Computed values

sinoite (disilicon dinitride oxide), Y(Si)
functional: r2SCAN with HSE06 band edges
remark: this method missed its lab check
highest stable charge: 3 e
lowest stable charge: -1 e

BN (F-43m), C on B's site
functional: r2SCAN with HSE06 band edges
remark: this method missed its lab check
highest stable charge: 1 e
lowest stable charge: -1 e